Simulation summary

BaSrSnS4 in Ama2, no. 40 / PBEsol / longitudinal speed of sound in a polycrystal 3.683 km/s / transverse speed of sound in a polycrystal 2.039 km/s / elastic Debye temperature 223.4 K